{"compound": "BaYMn2O5", "space_group": "#129", "method": "r2SCAN+U", "interband ε2 (3 eV)": 0.55, "interband ε2 (5 eV)": 2.0}
{"compound": "Ca4RuGa", "space_group": "#15", "method": "r²SCAN", "interband ε2 (0.5 eV)": 37, "interband ε2 (0.75 eV)": 36, "interband ε2 (1 eV)": 35, "interband ε2 (1.25 eV)": 30, "interband ε2 (1.5 eV)": 22, "interband ε2 (2 eV)": 15}
{"compound": "Pt2Al", "space_group": "#62", "method": "r²SCAN", "interband ε2 (3 eV)": 13, "interband ε2 (5 eV)": 6.5}
{"compound": "Nb4InC2As", "space_group": "#187", "method": "r²SCAN", "interband ε2 (0.5 eV)": 43, "interband ε2 (0.75 eV)": 38, "interband ε2 (1 eV)": 28, "interband ε2 (1.25 eV)": 23, "interband ε2 (1.5 eV)": 19, "interband ε2 (2 eV)": 20}
{"compound": "Pd2PtSn4", "space_group": "#12", "method": "r²SCAN", "interband ε2 (3 eV)": 14, "interband ε2 (5 eV)": 7.1}
{"compound": "Cr2BeB2", "space_group": "#127", "method": "r²SCAN", "interband ε2 (3 eV)": 15, "interband ε2 (5 eV)": 13}
{"compound": "LaYRhGe", "space_group": "#38", "method": "r²SCAN", "interband ε2 (3 eV)": 12, "interband ε2 (5 eV)": 7.9}
{"compound": "Zr2Pt2Zn15", "space_group": "#166", "method": "r²SCAN", "interband ε2 (0.5 eV)": 113, "interband ε2 (0.75 eV)": 71, "interband ε2 (1 eV)": 46, "interband ε2 (1.25 eV)": 30, "interband ε2 (1.5 eV)": 25, "interband ε2 (2 eV)": 16}
{"compound": "Y6MgNi2", "space_group": "#71", "method": "r²SCAN", "interband ε2 (3 eV)": 11, "interband ε2 (5 eV)": 4.3}
{"compound": "CaFeP", "space_group": "#129", "method": "r2SCAN+rVV10", "interband ε2 (3 eV)": 7.9, "interband ε2 (5 eV)": 8.7}
{"compound": "MoNiRu2", "space_group": "#123", "method": "r²SCAN", "interband ε2 (3 eV)": 31, "interband ε2 (5 eV)": 8.0}
{"compound": "Sc2AgIn3", "space_group": "#25", "method": "r²SCAN", "interband ε2 (3 eV)": 18, "interband ε2 (5 eV)": 7.3}